Computed values

* diamond cubic Si (space group Fd-3m), (001) surface, 6.8 Å film, hydrogen-capped: GGA-PBEsol slab thickness between the outermost non-H nuclei 5.377 Å, shortest distance between non-H atoms 2.339 Å